Computed values

Crystal & Space group & Method & Remark & Maximum zone-center phonon frequency (no LO-TO splitting) [cm^-1] \\
\hline
GaBN$_{2}$ & No. 187 & rev-vdW-DF2 & without LO-TO splitting & 1035 \\